DFT results

| Crystal | Case | Method | Result |
|---|---|---|---|
| the second transition state in the aqueous cleavage of the Si-O bond of SiF-O at a corner of the cage Si4O6, whose other corners bear H (a cluster model of SiO2) by F⁻ | 3 further explicit waters, etchant at 1 mol/L, associative path; at this point: Si-O breaks | ωB97M-V/SMD//B3LYP-D4 | WBI of the Si–O bond to the leaving group 0.20; partial charge on the central Si from IAO population analysis 2.00 e; intrinsic atomic orbital (IAO) charge of the departing oxygen -1.02 e |
| third intermediate in the aqueous cleavage of the Si-F bond of SiF3-F by HO2⁻ (keeping its O-O bond) | 3 further explicit waters, etchant at 1 mol/L, associative path; at this point: adduct | ωB97M-V/SMD//B3LYP-D4 | WBI of the Si–F bond to the leaving group 0.52; partial charge on the central Si from IAO population analysis 1.99 e; intrinsic atomic orbital (IAO) charge of the departing fluorine -0.64 e |